Computed values

Randomly placed C atoms on Mo sites in Mo3Si (Pm-3n) (6.2 per 100 lattice sites, or 8% of the Mo sites) was studied in GGA-PBEsol (remark: many defects may have changed form on relaxing), where its atomic RMSD from ideal lattice sites equals 0.30 Å and its peak principal strain w.r.t. the perfect crystal of equal volume, any cell, error up to 2 percentage points equals 1.5 %.
Palladium atoms randomly occupying tungsten lattice sites in tungsten (Im3̄m) (defect-to-lattice-site ratio 12.0:100) was studied in GGA-PBEsol, where its atomic RMSD from ideal lattice sites equals 0.06 Å and its peak principal strain w.r.t. the perfect crystal of equal volume, any cell, error up to 2 percentage points equals 0.3 %.
Randomly distributed O interstitials in titanium disilicide (Cmcm) (12.1 per 100 lattice sites, begun on the site that a later DFT search found) was studied in GGA-PBEsol, where its atomic RMSD from ideal lattice sites equals 0.23 Å, its peak principal strain w.r.t. the perfect crystal of equal volume, any cell, error up to 2 percentage points equals 2.9 %, its mean number of silicon neighbours around an interstitial equals 2 and its mean number of titanium neighbours around an interstitial equals 1.7.
Random substitution of rhodium by vanadium in rhodium metal (Fm3̄m) (defect-to-lattice-site ratio 12.0:100) was studied in GGA-PBEsol, where its atomic RMSD from ideal lattice sites equals 0.05 Å and its peak principal strain w.r.t. the perfect crystal of equal volume, any cell, error up to 2 percentage points equals 0.1 %.
Randomly placed Nb atoms on Sc sites in Al3Sc (Pm-3m) (2.9 per 100 lattice sites, or 12% of the Sc sites) was studied in GGA-PBEsol, where its atomic RMSD from ideal lattice sites equals 0.02 Å and its peak principal strain w.r.t. the perfect crystal of equal volume, any cell, error up to 2 percentage points equals 0.1 %.
Within GGA-PBEsol, randomly distributed C interstitials in Ru₂Al₃ (I4/mmm) (defect-to-lattice-site ratio 6.0:100) is found to have an atomic RMSD from ideal lattice sites of 0.15 Å, a peak principal strain w.r.t. the perfect crystal of equal volume, any cell, error up to 2 percentage points of 1.4 %, a mean number of aluminum neighbours around an interstitial of 2 and a mean number of ruthenium neighbours around an interstitial of 4.
Within GGA-PBEsol, tantalum atoms randomly occupying iridium lattice sites in iridium (Fm3̄m) (defect-to-lattice-site ratio 12.0:100) is found to have an atomic RMSD from ideal lattice sites of 0.05 Å and a peak principal strain w.r.t. the perfect crystal of equal volume, any cell, error up to 2 percentage points of 0.1 %.
Within GGA-PBEsol, randomly placed Ta atoms on Zr sites in ZrN (Fm-3m) (2.9 per 100 lattice sites, or 6% of the Zr sites) is found to have an atomic RMSD from ideal lattice sites of 0.02 Å and a peak principal strain w.r.t. the perfect crystal of equal volume, any cell, error up to 2 percentage points of 0.3 %.